Simulation summary

Compound, Space group, System, Theory, Remark, Quadrupole coupling eQVzz/h of ⁶⁹Ga [MHz], Net spin on the atom (in its Voronoi cell) [electrons]
GaN, -, "As substitutional on N adjacent to a Li substitutional on Ga, charge +1, spin 1/2, about C1 symmetry, nucleus: Ga with 4 N at 1.90 to 1.97 Å, 3.22 Å from the atom with the most spin", r2SCAN on HSE06 geometries, "a lower, rearranged state exists", -14.1, -0.003
beta-Ga2O3, -, "Li substitutional on Ga adjacent to a N substitutional on O, charge +2, spin 1/2, on the Ga site with 4 O at a mean 1.84 Å and the O site with 3 Ga at a mean 1.87 Å, about C1 symmetry, nucleus: Ga with 6 O at 1.91 to 2.17 Å, 3.03 Å from the atom with the most spin", r2SCAN on HSE06 geometries, -, -15.1, 0.009
monoclinic ZrO2, -, "Ga substitutional on Zr, charge +1, spin 1, about C1 symmetry, nucleus: Ga with 5 O at 1.89 to 2.13 Å, part of the defect, 2.13 Å from the atom with the most spin", DD-PBE0 on HSE06 geometries, "a lower, rearranged state exists", 24.7, -0.009
ordered Hf0.5Zr0.5O2, "Pc, No. 7", "Ga substitutional on Hf adjacent to H in an interstitial position, polar orthorhombic phase, Hf and Zr in alternate (001) planes, charge -1, spin 1/2, about C1 symmetry, nucleus: Ga with 3 O at 1.87 to 1.99 Å and 1 H at 1.90 Å, part of the defect and with the most spin", r2SCAN on HSE06 geometries, this charge is never the stable one, 31.3, 0.307
alpha-Al2O3, R-3c, "C on O's site next to Ga on Al's site, charge +3, spin 1/2, about C1 symmetry, nucleus: Ga with 5 O at 1.91 to 2.05 Å and 1 C at 2.12 Å, part of the defect, 2.12 Å from the atom with the most spin", DD-PBE0 on HSE06 geometries, -, 19.3, 0.033
AlN, -, "Ga substitutional on Al adjacent to a Zr substitutional on Al, charge 0, spin 1/2, about Cs symmetry, nucleus: Ga with 4 N at 1.92 to 1.96 Å, part of the defect, 3.32 Å from the atom with the most spin", r2SCAN on HSE06 geometries, -, -8.30, 0.015
MgO, -, "F substitutional on O adjacent to a Ga substitutional on Mg, charge +1, spin 1/2, about C4v symmetry, nucleus: Ga with 5 O at 1.94 to 2.15 Å, part of the defect and with the most spin", r2SCAN on HSE06 geometries, this charge is never the stable one, -23.3, 0.414